Crystal	System	Functional	Remark	d$_{33}$ [pm/V]	d$_{31}$ [pm/V]	d$_{15}$ [pm/V]	Clamped-film piezoelectric coefficient d33,f along c [pm/V]
Mg and Ti co-doped wurtzite Al$_{0.67}$Sc$_{0.33}$N (4.17% and 4.17% of cation sites, respectively)	stress-free, one quasi-random Al28Sc16Ti2Mg2N48 cell, single domain	r2SCAN meta-GGA	the same calculation in r2SCAN+rVV10 missed its lab check	25.8	-9.1	-2.1	13.39